Calculated properties

Within r2SCAN+U, Cs2NiO3 (cesium nickel oxide) [Cmcm] is found to have an E_f of -1.14 eV/atom.
Within DFT (PBE), WB (tungsten boride) [Pnma] is found to have an E_f of -0.34 eV/atom. In experiments on WB (α, tetragonal Bg α-MoB-type, I41/amd), the formation enthalpy is -63 kJ/mol (298 K).
TiVO3 (titanium vanadium oxide) [R-3] was studied in r2SCAN+U, where its E_f equals -2.90 eV/atom.
Zn(OH)2 [Cmc21] was studied in r2SCAN meta-GGA, where its E_f equals -1.24 eV/atom. In the lab, Zn(OH)2 (beta) shows a formation enthalpy of -641.91 kJ/mol, or -1.3306 eV/atom (298 K).
Within r2SCAN meta-GGA, NiMn3Se4 [Pmn21] is found to have an E_f of -0.73 eV/atom.
Within r2SCAN+rVV10, TlI7 (thallium iodide) [P2/m] is found to have an E_f of -0.10 eV/atom.
Within r2SCAN+U, V3O3F2 [C2/c] is found to have an E_f of -2.65 eV/atom.
BiAl2I7 (bismuth aluminum iodide) [P21/m] was studied in r2SCAN+D4, where its E_f equals -0.61 eV/atom.
Within r2SCAN meta-GGA, VMo4AlC4 (vanadium molybdenum aluminum carbide) [P3m1] is found to have an E_f of -0.15 eV/atom.
BeVF4 [Cmcm] was studied in r2SCAN+U, where its E_f equals -3.22 eV/atom.
SrCo2SbO6 [P312] was studied in r2SCAN+U, where its E_f equals -1.87 eV/atom.
La4RuBrCl3 [P-1] was studied in HSEsol, where its E_f equals -1.62 eV/atom.